Computed values

Formula, Space group, Case, Theory, Remark, Result
AsOBr, "P4/nmm, no. 129", on the lattice of SbOBr, r2SCAN+D3(BJ), -, mean distance to the nearest neighbour 2.471 Å; mean distance from the As site to its 4 nearest neighbours 2.162 Å
CuGePS, "R3m, no. 160", +1.12% shear strain between [1-100] and [11-20], DFT (r2SCAN), -, mean distance to the nearest neighbour 2.215 Å; shortest distance from Cu to its first shell of neighbours 2.220 Å; longest distance from Cu to its first shell of neighbours 2.284 Å
InRuZr₂, "P4/mmm, no. 123", on the lattice of Zr2FeIn, DFT (PBEsol), -, mean distance to the nearest neighbour 2.835 Å; mean distance from the Ru site to its 8 nearest neighbours 2.752 Å
Ni₂V₃, "I4/mmm, no. 139", "+2% uniaxial strain along [001], other dimensions held", DFT (r2SCAN), -, mean distance to the nearest neighbour 2.501 Å; shortest distance from Ni to its first shell of neighbours 2.501 Å; longest distance from Ni to its first shell of neighbours 2.611 Å
In5AlAs2Sb4, P3m1, on the lattice of Ga5AlAs2Sb4, DFT (r2SCAN), -, mean distance to the nearest neighbour 2.568 Å; mean distance from the In site to its 4 nearest neighbours 2.609 Å
LuPd2Sn, Fm-3m, +0.75% shear strain between [001] and [110], DFT (r2SCAN), -, mean distance to the nearest neighbour 2.871 Å; shortest distance from Sn to its first shell of neighbours 2.867 Å; longest distance from Sn to its first shell of neighbours 2.906 Å
Al₃Ba₃Ge₂SbO₁₄, "P321, no. 150", on the lattice of Ba3Ga3Ge2SbO14, DFT (r2SCAN), -, mean distance to the nearest neighbour 1.898 Å; mean distance from the Al site to its 4 nearest neighbours 1.791 Å
Ag₂P₂O₇, "C2/m, no. 12", +3.38% shear strain between [001] and [010], DFT (r2SCAN), -, mean distance to the nearest neighbour 1.635 Å; shortest distance from O to its first shell of neighbours 1.508 Å; longest distance from O to its first shell of neighbours 1.583 Å
AlGa₂Ir₃, "P4/mmm, no. 123", "+1.5% biaxial strain in the (001) plane, other dimensions held", DFT (r2SCAN), -, mean distance to the nearest neighbour 2.634 Å; shortest distance from Ir to its first shell of neighbours 2.626 Å; longest distance from Ir to its first shell of neighbours 2.643 Å
PtTa, "Cmcm, no. 63", "+3% biaxial strain in the (010) plane, other dimensions held", DFT (r2SCAN), -, mean distance to the nearest neighbour 2.718 Å; shortest distance from Ta to its first shell of neighbours 2.718 Å; longest distance from Ta to its first shell of neighbours 2.886 Å
InY, "Pm-3m, no. 221", on the lattice of YAg, DFT (r2SCAN), -, mean distance to the nearest neighbour 3.139 Å; mean distance from the In site to its 8 nearest neighbours 3.139 Å
AlGa₂N₃, "I-4m2, no. 119", "+1.6% uniaxial strain along [110], other dimensions held", DFT (r2SCAN), -, mean distance to the nearest neighbour 1.931 Å; shortest distance from N to its first shell of neighbours 1.905 Å; longest distance from N to its first shell of neighbours 1.963 Å
AlIrOsZr, "F-43m, no. 216", on the lattice of TiOsIrAl, DFT (r2SCAN), -, mean distance to the nearest neighbour 2.633 Å; mean distance from the Zr site to its 8 nearest neighbours 2.633 Å
CdSe, "P4₂/mnm, no. 136", on the lattice of CdS, DFT (r2SCAN), -, mean distance to the nearest neighbour 2.513 Å; mean distance from the Se site to its 4 nearest neighbours 2.551 Å
Cu₂RbCs₃P₂, "Pm, no. 6", "-3.6% biaxial strain in the (100) plane, other dimensions held", DFT (r2SCAN), -, mean distance to the nearest neighbour 2.861 Å; shortest distance from Rb to its first shell of neighbours 3.484 Å; longest distance from Rb to its first shell of neighbours 3.949 Å
HgSbP, "R3m, no. 160", on the lattice of HgAsP, DFT (PBEsol), doubtful, mean distance to the nearest neighbour 2.756 Å
TaInO₄, "C2/m, no. 12", on the lattice of InVO4, DFT (r2SCAN), -, mean distance to the nearest neighbour 1.862 Å; mean distance from the Ta site to its 4 nearest neighbours 1.833 Å
AlCdBa, "I4/mmm, no. 139", on the lattice of BaMgAl, DFT (r2SCAN), -, mean distance to the nearest neighbour 3.122 Å; mean distance from the Cd site to its 4 nearest neighbours 2.869 Å
fluorite-type PtSn2, Fm-3m, "+2% biaxial strain in the (111) plane, other dimensions held", DFT (r2SCAN), -, mean distance to the nearest neighbour 2.819 Å; shortest distance from Pt to its first shell of neighbours 2.819 Å; longest distance from Pt to its first shell of neighbours 2.854 Å
Rb₂CsAt₃, "P-3m1, no. 164", "+1% biaxial strain in the (0001) plane, other dimensions held", DFT (r2SCAN), -, mean distance to the nearest neighbour 3.854 Å; shortest distance from Cs to its first shell of neighbours 3.974 Å; longest distance from Cs to its first shell of neighbours 3.974 Å
HfAgPtZn, I-4m2, on the lattice of HfRhPtZn, DFT (r2SCAN), -, mean distance to the nearest neighbour 2.751 Å; mean distance from the Ag site to its 12 nearest neighbours 2.811 Å
GaAlY₆N₂, "Fm-3m, no. 225", +2.25% shear strain between [110] and [001], DFT (r2SCAN), -, mean distance to the nearest neighbour 2.568 Å; shortest distance from Ga to its first shell of neighbours 3.334 Å; longest distance from Ga to its first shell of neighbours 3.388 Å
AuPdSn, P4/nmm, on the lattice of AuInSn, DFT (r2SCAN), -, mean distance to the nearest neighbour 2.903 Å; mean distance from the Pd site to its 8 nearest neighbours 2.904 Å
W₂MoTa, "Fm-3m, no. 225", on the lattice of TaNbW2, DFT (r2SCAN), -, mean distance to the nearest neighbour 2.797 Å; mean distance from the Mo site to its 8 nearest neighbours 2.797 Å
CdBiSbTe, R3m, on the lattice of CdInSbTe, DFT (r2SCAN), -, mean distance to the nearest neighbour 2.780 Å; mean distance from the Bi site to its 4 nearest neighbours 2.982 Å
CuSr₂LiO₄, "P4/mmm, no. 123", on the lattice of LiSr2AgO4, DFT (r2SCAN), -, mean distance to the nearest neighbour 2.114 Å; mean distance from the Cu site to its 4 nearest neighbours 1.896 Å
WV, "Fd-3m, no. 227", "+1.5% biaxial strain in the (111) plane, other dimensions held", DFT (r2SCAN), -, mean distance to the nearest neighbour 2.662 Å; shortest distance from W to its first shell of neighbours 2.665 Å; longest distance from W to its first shell of neighbours 2.701 Å
GaWCN, P3m1, on the lattice of AlWCN, DFT (r2SCAN), -, mean distance to the nearest neighbour 1.968 Å; mean distance from the Ga site to its 4 nearest neighbours 1.948 Å
CdCu₂SiSTe₂Se, "Cm, no. 8", +1.2% shear strain between [100] and [010], hybrid DFT (HSE06), -, mean distance to the nearest neighbour 2.373 Å; shortest distance from Cd to its first shell of neighbours 2.659 Å; longest distance from Cd to its first shell of neighbours 2.788 Å
Cu₃AsS₄, "P-43m, no. 215", "+3% biaxial strain in the (111) plane, other dimensions held", DFT (r2SCAN), -, mean distance to the nearest neighbour 2.302 Å; shortest distance from S to its first shell of neighbours 2.300 Å; longest distance from S to its first shell of neighbours 2.366 Å
Ga5P2AsSb2, I-4m2, on the lattice of In5P2AsSb2, DFT (r2SCAN), -, mean distance to the nearest neighbour 2.667 Å; mean distance from the Ga site to its 4 nearest neighbours 2.689 Å
IrNbTaTi, "F-43m, no. 216", "-1.5% biaxial strain in the (001) plane, other dimensions held", DFT (r2SCAN), -, mean distance to the nearest neighbour 2.730 Å; shortest distance from Nb to its first shell of neighbours 2.730 Å; longest distance from Nb to its first shell of neighbours 2.730 Å